{"formula": "rock-salt SrSe", "sg": "Fm-3m", "case": "(110) surface, 6.6 Å film", "xc": "LDA", "ionization energy [eV]": 3.97}